Computed values

the reaction NH2* → NH* + H* on Ir(100)
functional: harmonic transition-state theory on optB88-vdW//rev-vdW-DF2
remark: the same calculation in rev-vdW-DF2 missed its lab check on barriers
log₁₀ of the forward rate constant kf (s⁻¹) at 200 °C: 1.8
log₁₀ of the forward rate constant kf (s⁻¹) at 300 °C: 3.9
log₁₀ of the forward rate constant kf (s⁻¹) at 400 °C: 5.3
log10(k_rev/s⁻¹) at 300 °C, per site at unit coverages: 4.2

CH₃CH(CH₃)OH* → CH₃C(CH₃)OH* + H* step on ruthenium(0001) carrying 1.9 preadsorbed 1,3-cyclohexadiene (chd) molecules per nm², 1.59 nm² cell, chd: 1,3-cyclohexadiene
functional: harmonic transition-state theory on RPBE//rev-vdW-DF2
remark: may be too fast, as any rise to the separated fragments isn't counted; the reactant is unbound in this method, so this means little
log₁₀ of the forward rate constant kf (s⁻¹) at 200 °C: 1.5
log₁₀ of the forward rate constant kf (s⁻¹) at 300 °C: 3.4
log₁₀ of the forward rate constant kf (s⁻¹) at 400 °C: 4.8